With HSE06 on r2SCAN geometries, we obtain for a Ga atom (neighbours O at 1.85, 1.87 and 1.89 Å; nearest metal Zn at 2.84 Å; 1.78 Å from the defect) with the most spin in its sphere at an O vacancy (charge +1; the missing O was bonded to 2 Ga and 1 Zn; nearest metals Zn at 1.8 Å, Ga at 1.8 Å, Ga at 2.8 Å, Ga at 3.7 Å and In at 3.9 Å) in a-InGaZnO₄ at a low density of 5.24 g/cm³ (remark: a learned potential made the glass; this form is never the stable one in HSE06) a s contribution to the local spin moment in the PAW sphere of 0.115 electrons, a l = 1 projected spin population in the atom's PAW augmentation sphere of 0.118 electrons and an atomic d spin population ρ_d within the PAW radius of 0.005 electrons.